Calculated properties

crystal & space group & system & functional & remark & result & experimental value \\
\hline
2H-GaS & - & 2D slab, 2 layers thick & r²SCAN+D3(BJ)-ATM & - & electron affinity 3.77 eV & - \\
CaLi$_{2}$Si & P4/mmm & - & PBEsol+D3(BJ) & doubtful & electronic density of states near the Fermi level (within about 0.2 eV) 0.673 states/eV per atom & - \\
Cu$_{2}$Mg Laves phase & - & neutral vacancy on the Cu sublattice (V$_{\mathrm{Cu}}$), 24-atom supercell, Cu-rich conditions & SevenNet-l3i5 (machine-learned potential) & - & formation energy 0.95 eV & - \\
InGaSe2 & Pmn21 & - & PBEsol & - & formation energy from the elements -0.47 eV/atom & - \\
AlIn$_{3}$O$_{6}$ & R3 & - & PBE & - & a-axis length 5.381 Å; lattice parameter c 14.23 Å & - \\
orthorhombic RuB$_{2}$ & - & Au at the Ru position (Au$_{\mathrm{Ru}}$), 1/8 substitution & PBEsol & - & electronic density of states near the Fermi level (within about 0.4 eV) 0.354 states/eV per atom & - \\
scheelite-type SrMoO4 & I41/a & (001) surface, 12.2 Å film & PET-OMat-S (machine-learned potential) & - & γ$_{surf}$ 0.37 J m-2 & - \\
fcc Cu (111) surface & - & 12.4-Å-thick slab & PBE & doubtful: it includes the strain energy of another functional's geometry & γ$_{surf}$ 1.24 J m-2 & Cu (Fm-3m): mean surface energy 1.78 J/m² \\
AlSc$_{3}$N$_{4}$ (11-20) surface & R-3m & 4.7-Å-thick slab & HSE06 & - & theoretical minimum direct band gap 0.954 eV & - \\
Al$_{2}$B$_{2}$As$_{3}$Sb (010) surface & Cm & 9.3-Å-thick slab & PBEsol+D3(BJ) & - & electron affinity 4.37 eV & - \\
Al$_{2}$Ga$_{3}$InN$_{6}$ & P3m1 & neutral vacancy on the N sublattice (V$_{\mathrm{N}}$) (site 4 of 6), 36-atom host supercell & PBE & - & average outward movement of the atoms coordinating the defect site -0.033 Å; max. displacement of host atoms 0.056 Å & - \\
Cd4S3Se & Amm2 & - & r2SCAN & - & theoretical bandgap energy 1.30 eV & - \\
MoWSeSTe$_{2}$ & P3m1 & - & PBE & - & theoretical maximum bandgap in the neighbourhood of the Fermi energy 0.204 eV; theoretical energy separation between the highest filled and lowest empty states 0.204 eV & - \\
CuAgLa (11-20) surface & P-6m2 & 9.2-Å-thick slab & PBE & - & electronic density of states near the Fermi level (within about 0.2 eV) 0.911 states/eV per atom & - \\
Al$_{3}$Rh & P4/mmm & - & LDA & - & electronic density of states near the Fermi level (within about 0.2 eV) 0.389 states/eV per atom; mean magnitude of the group velocity on the Fermi surface 7.228 10⁵ m/s & - \\
Cu3Au-type Au$_{3}$Pd & - & - & PBE & - & theoretical bandgap energy 0.00 eV & - \\